Calculations on LiNiN (Pmc2_1) with DFT (r2SCAN) yield a mean Bader charge on lithium atoms of 0.88 e, a mean Bader charge on nickel atoms of 0.50 e and a mean Bader charge on nitrogen atoms of -1.38 e.
Calculations on CaSc2Pd2 (P4/mbm) with DFT (r2SCAN) yield a Sc 3d orbital occupancy per atom of 1.7, a mean energy of the filled scandium 3d states measured from the Fermi level of -1.96 eV, a Pd 4d orbital occupancy per atom of 9.4 and a mean energy of the filled palladium 4d states measured from the Fermi level of -3.55 eV.
Calculations on YIr6Si4 (P-6m2) with DFT (r2SCAN) yield a mean Bader charge on yttrium atoms of 1.84 e, a mean Bader charge on iridium atoms of -1.12 e and a mean Bader charge on silicon atoms of 1.22 e.
With DFT (r2SCAN), we obtain for TiV5Ga2 (P-4m2) a V/N of 14 Å^3/atom.
Calculations on SrIrIn5 (P4/mmm) with DFT (r2SCAN) yield a rigidity modulus of 37.5 GPa, a Young's modulus of 93.9 GPa, a Poisson's ratio (μ) of 0.25, a mass per unit volume of 8.28 g/cc, a bulk modulus B of 62.6 GPa and a universal anisotropy index A^U of 0.08.
Calculations on Mg2ZrPd8 (C2/m) with DFT (r2SCAN) yield a mean Mg Bader volume of 5.6 Å^3, a mean Zr Bader volume of 12.4 Å^3 and a mean Pd Bader volume of 18.6 Å^3.
Calculations on BeIBr (Ima2) with r2SCAN+rVV10 yield an electron effective mass for density of states calculations of 1.5 m₀, an effective density of states at the conduction band edge at 300 K of 4.4e+19 per cm³, an E_CB2 − E_CB1 of 0.10 eV, a hole effective mass of 2.8 m₀, a hole density-of-states effective mass of 3.0 m₀ and a 300 K effective density of valence-band states N_V of 1.3e+20 per cm³.
With r2SCAN+U, we obtain for TaVF6 (R-3m) a V/N of 16 Å^3/atom.
Calculations on SrScSi4N7 (P6_3mc) with DFT (r2SCAN) yield a Sc 3d orbital occupancy per atom of 1.3, a centre of gravity of the occupied Sc 3d states with respect to the top of the valence band of -3.02 eV, a Si 3p orbital occupancy per atom of 1.1, a centre of gravity of the occupied Si 3p states with respect to the top of the valence band of -5.10 eV, a N 2p orbital occupancy per atom of 4.5 and a centre of gravity of the occupied N 2p states with respect to the top of the valence band of -3.45 eV.
Calculations on Hf4FeSi (P4/mcc) with DFT (r2SCAN) yield a mean Hf Bader volume of 17.8 Å^3, a mean Fe Bader volume of 18.7 Å^3 and a mean Si Bader volume of 20.8 Å^3.
With DFT (r2SCAN), we obtain for MgInSn2 (P4/mmm) a plasma energy ħω_p of 9.06 eV, a root-mean-square Fermi velocity of 13.1 ×10⁵ m/s, a ρ_0λ product of 8.38 ×10⁻¹⁶ Ω m², a ħω_p,min of 8.05 eV, a maximum plasma frequency of 9.53 eV and a ρ_0λ along the best axis of 7.74 ×10⁻¹⁶ Ω m².
Calculations on Ca5V3O12F (P-1) with r2SCAN shifted to the HSE06 gap yield a 589 nm refractive index along an indicatrix axis inclined at 29° to a of 1.93, a real part of the refractive index at 589 nm with the electric field 33° off the b axis of 1.94 and a refractive index at 25° from [001] at a wavelength of 589 nm of 1.95.